Computed values

HISS predicts that C on O's site near the interface of amorphous HfO2 on amorphous InGaZnO4 (0.9 Å into the amorphous InGaZnO4 from interface 1) (remark: one site in one model; includes a wider rearrangement of the stack; its depth differs with its charge; the same calculation in HSE06 missed its lab check) has a trap energy ET − EV for the +6/+4 transition, with respect to the a-InGaZnO4 valence band of 2.24 eV.

HISS gives near-interfacial O_i defect in an a-SiO2/a-InGaZnO4 stack (d = 4.7 Å from interface 1 (a-InGaZnO4 side), Ga_1In_1O_1 neighbour shell at q = +2, Ga_2In_2 at q = -2) (remark: one site in one model; a metastable level in HSE06; its depth differs with its charge; the same calculation in HSE06 missed its lab check) a trap energy ET − EV for the +2/+1 transition, with respect to the a-InGaZnO4 valence band of 1.53 eV.